Computed values

Q: What does LAK with a full core hole on r2SCAN geometries give for an O atom (neighbours Zn at 1.95 Å (which has 4 O), Ga at 1.97 Å (4 O), Zn at 2.00 Å (4 O), Ga at 2.01 Å (4 O); 2.06 Å from the defect) at an O vacancy (charge +2; the missing O was bonded to 1 Ga and 2 Zn; nearest metals Ga at 1.8 Å, Zn at 2.1 Å, Zn at 2.2 Å, Ga at 3.2 Å and Zn at 3.5 Å) in amorphous Ga-Zn oxide (Ga:Zn = 1:1) (1 eV broadening, energy scale calibrated to ZnO's measured peak) (remark: not checked against measurements; a learned potential made the glass)?
A: The maximum cross-section σ_max of the 1st of 3 O K-edge absorption peaks is 1.45 Mb, the peak absorption cross section at the oxygen K edge (2nd peak out of 3) is 1.24 Mb and the O K-edge XAS peak height (absolute cross section, 3rd of 3 peaks) is 0.43 Mb.

Task: estimate the optB86b-vdW on r2SCAN geometries result for vacancy-mediated cobalt diffusion in RuSi (No. 221) (on Si's site, paired with a vacancy of Si, rich limits set by the pure elements or spontaneous vacancies, ignoring other compounds) (remark: the same calculation in r2SCAN missed its lab check; a structure wasn't relaxed in its final electronic state; may not be converged with the cell's size; diffusion in real samples may be far faster).
Answer: activation energy for diffusion including vacancy formation in the ruthenium-rich limit 2.93 eV and activation energy for diffusion including vacancy formation in the silicon-rich limit 3.54 eV

Task: estimate the rev-vdW-DF2//r2SCAN+rVV10 result for the clean Ru(0001) surface after uptake of 7.9 I atoms/nm² (0.76 nm² cell) (remark: r2SCAN+rVV10 missed its lab check on level shifts).
Answer: WF 4.45 eV and work-function difference, modified minus unmodified surface -0.78 eV

Task: estimate the RPBE on r2SCAN geometries result for the recoil ejection of F from the surface of TiN(111), with a full layer of F in the places of the next N (kick along the outward normal to the F atom, which has 3 F-Ti bonds to the surface and lies 0.02 Å below the highest atom, 0.93 nm² cell at 0 K) (remark: not checked against measurements).
Answer: unrelaxed removal energy of neutral F (all atoms fixed) 5.90 eV

Task: estimate the hybrid DFT (HSE06) result for an iron–calcium defect pair (Fe_Ga–Ca_Ga) in beta-Ga2O3 (charge +1, spin 3/2, on the Ga site with 6 O at a mean 2.00 Å and the Ga site with 6 O at a mean 2.00 Å, about C1 symmetry, nucleus: O with 1 Fe at 1.74 Å, 1 Ga at 1.92 Å and 1 Ca at 2.28 Å, 1.74 Å from the atom with the most spin) (remark: the ground state is unsure).
Answer: smallest-magnitude principal value of the ¹⁷O hyperfine tensor 8.65 MHz, oxygen-17 hyperfine interaction tensor eigenvalue with the middle absolute value -17.0 MHz, ¹⁷O HFC principal value Aii (greatest in magnitude) -26.9 MHz and core correction A1c to the ¹⁷O Fermi-contact hyperfine coupling 9.43 MHz

Task: estimate the rev-vdW-DF2 result for *N2H4 → *NH2NH + *H on Ir(111) predosed with chlorine to 7.8 atoms nm⁻² (1.03 nm² cell) (remark: this method missed its lab check on clean surfaces' barriers; the barrier may be too high, as the path starts above the reactants' lowest state; the layer rearranges into a higher form than its reference, and a lower one may exist; the search may have missed a lower arrangement of the layer).
Answer: reverse activation barrier from the separately adsorbed products 0.86 eV and ETS(covered) − ETS(clean), both relative to the gas phase 0.50 eV

Task: estimate the HSE06-D3(BJ)//r2SCAN+rVV10 result for the reaction Sn(NMe2)4 → Sn(NMe2)3* + NMe2* (dissociative adsorption) on bare α-quartz SiO2(0001), closed by siloxane bridges (1.44 nm² cell) (remark: r2SCAN+rVV10 missed its lab check on barriers; may be largely strain).
Answer: activation barrier from the adsorbed state 3.37 eV, apparent barrier referenced to separated reactants 2.61 eV and effective energy barrier (largest climb from any state to any later state on the path) 3.37 eV

Task: estimate the LAK on r2SCAN geometries result for an O atom (bonded to 1 Ga and 3 Zn; 3.34 Å from the defect) at an O vacancy (charge +2; the missing O was bonded to 2 In and 1 Zn; nearest metals In at 1.7 Å, In at 2.4 Å, Zn at 2.8 Å, Ga at 3.1 Å and Zn at 3.5 Å) in amorphous In-Ga-Zn oxide (In:Ga:Zn = 2:1:2) (remark: such values missed their lab check; a learned potential made the glass).
Answer: ¹⁷O C_Q 1.74 MHz